First-principles data

When N and O on each other's sites in Al11O15N (P1) (charge: 0) is calculated with r2SCAN meta-GGA, the energy to exchange two nearby atoms is -0.17 eV.
We ran r2SCAN meta-GGA on Ag and Cu on each other's sites in AgCu4Zr (F-43m) (charge: 0) and found that its energy to exchange two nearby atoms is 0.89 eV.
We ran r2SCAN meta-GGA on Au and Pt on each other's sites in PtAu (P-3m1) (charge: 0) and found that its energy to exchange two nearby atoms is 0.19 eV.
We ran r2SCAN meta-GGA on C and P on each other's sites in V2CP MAX phase (P63/mmc) (charge: 0) and found that its energy to exchange two nearby atoms is 3.26 eV.
When O and P on each other's sites in In3P2O8 (I-43d) (charge: 0) is calculated with r2SCAN meta-GGA (remark: ends as another defect, in which an exchanged atom lies far from the site that it was given), the energy to exchange two nearby atoms is 13.11 eV.
When Ca and Ta on each other's sites in pyrochlore calcium pyrotantalate (charge: 0) is calculated with r2SCAN meta-GGA, the energy to exchange two nearby atoms is 1.29 eV.
When Ge and Sc on each other's sites in Sc2GeTe4 (C2/m) (charge: 0) is calculated with r2SCAN+rVV10, the energy to exchange two nearby atoms is -0.07 eV.
When As and Te on each other's sites in GeAsTe3 (P-31m) (charge: 0) is calculated with r2SCAN+rVV10, the energy to exchange two nearby atoms is 0.53 eV.
We ran r2SCAN+U on Al and Mn on each other's sites in Al4Mn3YO12 (Im-3) (charge: 0) and found that its energy to exchange two nearby atoms is 1.72 eV.
We ran r2SCAN meta-GGA on Fe and Sr on each other's sites in Fe3Sr2O3Se2 (Pbam) (charge: 0) and found that its energy to exchange two nearby atoms is 2.85 eV.
When Ir and Zr on each other's sites in L12 ZrIr3 (Pm-3m) (charge: 0) is calculated with r2SCAN meta-GGA, the energy to exchange two nearby atoms is 3.30 eV.
When Bi and Se on each other's sites in rhombohedral Bi2Se3 (R-3m) (charge: 0) is calculated with r2SCAN+rVV10, the energy to exchange two nearby atoms is 2.26 eV.
When La and Rb on each other's sites in RbLaSiS4 (Pnma) (charge: 0) is calculated with r2SCAN+rVV10, the energy to exchange two nearby atoms is 2.25 eV.
When Bi and Ti on each other's sites in bismuth tetratitanate (C2/c) (charge: 0) is calculated with r2SCAN meta-GGA (remark: ends as another defect, in which an exchanged atom lies far from the site that it was given), the energy to exchange two nearby atoms is 2.77 eV.
When Sb and Te on each other's sites in SbTe (P-3m1) (charge: 0) is calculated with r2SCAN+rVV10, the energy to exchange two nearby atoms is 0.31 eV.
We ran r2SCAN meta-GGA on K and Pt on each other's sites in PtK3H5 (P4/mbm) (charge: 0) (remark: ends as another defect, in which an exchanged atom lies far from the site that it was given) and found that its energy to exchange two nearby atoms is 2.66 eV.
When Al and Au on each other's sites in purple plague (AuAl2) (Fm-3m) (charge: 0) is calculated with r2SCAN meta-GGA, the energy to exchange two nearby atoms is 2.13 eV.
We ran r2SCAN meta-GGA on Ge and Si on each other's sites in Ni2GeSi (Pmn21) (charge: 0) and found that its energy to exchange two nearby atoms is 0.06 eV.
We ran r2SCAN meta-GGA on Ga and Nb on each other's sites in Ga3Nb5 (I4/mcm) (charge: 0) and found that its energy to exchange two nearby atoms is 2.46 eV.
We ran r2SCAN+rVV10 on Ge and Si on each other's sites in GeSiTe3 (P-31m) (charge: 0) and found that its energy to exchange two nearby atoms is 0.34 eV.
When Na and Pd on each other's sites in Na2PdS2 (Cmc21) (charge: 0) is calculated with r2SCAN meta-GGA, the energy to exchange two nearby atoms is 2.04 eV.
We ran r2SCAN+U on Cr and Sb on each other's sites in double perovskite CrCa2SbO6 (charge: 0) and found that its energy to exchange two nearby atoms is 1.02 eV.
When Ir and Rh on each other's sites in IrRhScSi2 (I-4m2) (charge: 0) is calculated with r2SCAN meta-GGA, the energy to exchange two nearby atoms is 0.03 eV.
We ran r2SCAN meta-GGA on Ge and V on each other's sites in A15 V3Ge (charge: 0) and found that its energy to exchange two nearby atoms is 1.31 eV.